compound, symmetry, case, method, computed energy gap [eV]
GaCo4Mn3 (1 0 0), No. 139, 4.0 Å thick, HSEsol, 0.00
MgIr2Zn6, R-3m, "(11-20) surface, 3.6 Å film", hybrid DFT (HSE06), 0.00